First-principles data

Within PBEsol ΔSCF on r2SCAN+rVV10 geometries, a Si atom (in SiH3; bonded to 3 H, and to Si of the surface) of reacted Si2H6 (split into SiH3 (on Si) and ClH3Si (with Cl from the slab, with no bond to the surface)) on fully Cl-covered Si(111) (one terminal Cl per top Si) (coverage 0.87 per nm²) (remark: its lab check passed, but had no case like this; other products may be lower) is found to have a Si 2p3/2 BE (vs. E_vac of the adsorbate-free surface, one-point calibration to experiment) of 105.14 eV and a silicon 2p3/2 core-electron binding energy shift (ΔCEBE) from the same level in the substrate of 0.00 eV. A C atom (in C5H5Ru; bonded to H, 2 C and Ru; one of 5 alike) of the adsorbed product of the step RuCp2 → Ru(C5H5)* + C5H5* on Pt(111), with a quarter layer of O in fcc hollows (2×2) (coverage 0.94 per nm²) was studied in RPBE ΔSCF on r2SCAN+rVV10 geometries (remark: its lab check passed, but had no case like this; the program warned about the relaxation's electronic state; the product may have lower forms), where its binding energy of the C 1s photoemission line (zero at the Fermi level, calibrated using one measured line) equals 284.56 eV. Within RPBE ΔSCF on r2SCAN+rVV10 geometries, a surface Pd atom (bonded to 9 Pd, and to F of the adsorbate; level with the adsorbate-free surface's top heavy atom; one of 3 alike) beside reacted NF3 (split into F2N (on Pd) and F (on Pd)) on adsorbate-free Pd (111) facet (coverage 0.95 per nm²) (remark: its lab check passed, but had no case like this; other products may be lower) is found to have a binding energy of the Pd 3d5/2 photoemission line (zero at the Fermi level, calibrated using one measured line) of 334.83 eV and a palladium 3d5/2 core-electron binding energy shift (ΔCEBE) from the same level in the substrate of -0.26 eV. Within r2SCAN+rVV10, F substituting for Se in an isolated 2H-WSe₂ monolayer biaxially compressed by 2% (remark: not checked against measurements) is found to have a neutral defect formation energy referenced to F₂ gas and solid Se of -0.73 eV. Within r2SCAN, B_Ga–Nᵢ in gallium mononitride (charge -1, Cs symmetry, local vibrational mode: the 6th highest of 10, in a phonon gap) (remark: its lab check passed, but had no case like this) is found to have a Δω_harm (¹¹B→¹⁰B at defect B) of 3.1 1/cm and a change in harmonic vibrational frequency on ¹⁵N labelling of the ¹⁴N atom of the defect of -3.9 1/cm. Within r2SCAN+rVV10, the reaction Ti* + 2 In(CH3)3(g) → [2 In in Ti's place, with 2 CH3 adsorbed]* + Ti(CH3)4(g) at a top Ti atom (originally bonded to 5 O) on bare anatase TiO2(101) (1.55 nm² cell) (remark: not checked against measurements; a state may be metastable) is found to have a conversion energy ΔE_conv of 1.72 eV. Within r2SCAN on HSE06 geometries, Sb on N's site in wurtzite AlN (P63mc) (charge +1, spin 1/2, about C3v symmetry, nucleus: N with 4 Al at 1.87 to 1.92 Å, 3.29 Å from the atom with the most spin, mean of 3 alike) (remark: in a test radical the isotropic part was over 25% off the all-electron value) is found to have an isotropic part of the nitrogen-14 hyperfine tensor of 7.34 MHz and a ¹⁴N dipolar HFCC A_dip (A∥ = A_iso + 2A_dip) of 2.16 MHz. A surface O atom (bonded to 3 Hf, and to Si of the adsorbate; 1.4 Å below the adsorbate-free surface's top heavy atom) beside intact adsorbed SiH3(NMe2) on hydroxylated m-HfO₂(1̄11) with terminal and bridging OH coverages of 2.3 and 2.3 nm⁻² (coverage 0.76 per nm²) was studied in r2SCAN on r2SCAN+rVV10 geometries, where its Bader charge on O in the ground state equals -1.46 e and its Bader atomic charge q(O) in the core-hole final state, hole charge counted equals -0.89 e. Within r2SCAN, a free-standing [21̄1̄0] NW (diameter 1.6 nm) of hexagonal Al₃Ir (P6₃/mmc) (56 atoms per repeat, as Al42Ir14) (remark: partly reconstructed from the ideal cut; a slightly lower magnetic state may exist) is found to have a density of states at the Fermi level of 0.253 states/(eV atom). The point defect W_Al in α-aluminum(III) oxide (R3̄c) (net spin 0 μB at charge -3 and 1 μB at charge -4) was studied in DD-r2SCAN (remark: one charge is never the lowest (negative U); an unsure charge correction; a lower state was found), where its total mass-weighted distortion ΔQ (-3/-4) equals 9.85 amu^½ Å and its peak atomic displacement for the -3/-4 charge-state pair equals 1.29 Å. The reaction Zr(CH3CN)* + 4 F* → ZrF4(CH3CN)(g) at the added Zr atom (originally bonded to 6 F) on β-ZrF₄(100) plus one ZrF₄ formula unit (1.54 nm² cell) was studied in r2SCAN+rVV10 (remark: not checked against measurements), where its energy cost of releasing the etch product from the surface into the gas phase equals 2.67 eV. Within PBE0-D3(BJ)/SMD//B3LYP-D4, the Si-N bond-breaking reaction in wet etching of silicon nitride by aqueous HF plus H₃O⁺ (cluster model Si(NHSiH₃)(OH)₂-NHSiH₃) (3 further explicit waters, etchant at 1 mol/L, its parts already together, associative path) (remark: this method missed its lab check; no saddle was found, so a constrained structure stands in for it) is found to have a Gibbs energy ΔG of the Si–N bond-breaking transition state TS3 at 25 °C referenced to infinitely separated reactants of -9.6 kJ mol⁻¹. Within r2SCAN+rVV10, the etch step (*Ge)GeHCl2 → *GeH + GeCl2(g) (GeCl2 leaving) on Ge(111), with one H on each top Ge atom (1.25 nm² cell) (remark: its k-points omit Γ, so the gap may be too wide) is found to have a vacuum-aligned lowest unoccupied level of the product slab, free of gaseous products of -3.20 eV. the gas-phase ligand exchange Ru(MeCp)2 + AlCl3 → Ru(MeCp)Cl + Al(MeCp)Cl2 was studied in PBE0-D3(BJ)//ωB97X-D3(BJ) (remark: not checked against measurements), where its enthalpy of reaction at 298 K equals 232.7 kJ mol⁻¹. outward N diffusion at Mo(111) (the most weakly bound atom of an adsorbed layer of 5.8 N atoms/nm² (3 per cell), with the others left on the surface, from its most stable site up to 2.15 Å deep to that on the surface) was studied in BEEF-vdW + harmonic transition-state theory on rescaled rev-vdW-DF2 geometries and vibrations (remark: not checked against measurements), where its decimal logarithm of the rate constant k in reciprocal seconds at 200 °C equals -1.1, its decimal logarithm of the rate constant k in reciprocal seconds at 300 °C equals 1.4 and its decimal logarithm of the rate constant k in reciprocal seconds at 400 °C equals 3.1. Within PBEsol on HSE06 geometries, an O vacancy with added 2 H (charge +4; at the interface; nearest its centre are O at 1.6 Å, In at 1.7 Å and O at 2.3 Å) in a stack of all-amorphous HfO₂-on-In₃GaZn₂O₈ stack (remark: atoms' shifts narrowly missed their lab check; one small model of the interface; includes a wider rearrangement of the stack; the passivant doesn't stay bonded at the defect) is found to have an initial-state In 3d XPS shift produced by the defect at a single atomic site 5.4 Å from its center of 0.28 eV.